Calculated properties

K$_{2}$H$_{2}$SeS (space group P1); WC (remark: doubtful: it includes the strain energy of another functional's geometry); ΔE$_{mix}$ vs. Cc KHSe and Cc KHS 0.580 meV atom⁻¹